Computed values

DFT-HSE06 run on orthorhombic CrIr5 (Cmmm, no. 65) finished: formation energy = -0.12 eV/atom
DFT-PBEsol run on orthorhombic Y3Zn2 (Cmmm, no. 65) finished: formation energy = -0.21 eV/atom
rVV10 run on monoclinic Ti2SnPtSe8 (P2/m, no. 10) finished: formation energy = -0.63 eV/atom
DFT-PBEsol run on hexagonal Sc3Au2Zn3 (P-62m, no. 189) finished: formation energy = -0.51 eV/atom
SevenNet-l3i5 (machine-learned potential) run on tetragonal YScAg (I4mm, no. 107) finished: formation energy = -0.19 eV/atom
DFT-HSE06 run on rhombohedral Pt3Ag5 (R-3m, no. 166) finished: formation energy = -0.04 eV/atom
SCAN+rVV10 run on triclinic CuHSe (P-1, no. 2) (remark: doubtful: it includes the strain energy of another functional's geometry) finished: formation energy = -0.04 eV/atom
DFT-PBEsol run on rhombohedral Sr3Ta2O8 (R-3m, no. 166) finished: formation energy = -3.00 eV/atom